{"compound": "trigonal LaSc₁₅In₃₂O₇₂", "space_group": "P3", "method": "r2SCAN", "atomic volume [Å³/atom]": 12.5}
{"compound": "monoclinic LuY₇Ta₂₄N₄₈", "space_group": "Cm", "method": "r2SCANh", "atomic volume [Å³/atom]": 11.3}